First-principles data

Q: What does MS1 give for Zn on the Cu site in 2H-YCuO$_{2}$ (1 in 8)?
A: The total magnetization of the cell is 1 μB and the largest local magnetic moment (spin contribution) is 0.176 μB.

Task: estimate the WC result for I on the Te site in Al$_{2}$Se$_{2}$Te (I4$_{1}$md) (1 in 8).
Answer: total magnetization of the cell 1 μB and largest local magnetic moment (spin contribution) 0.104 μB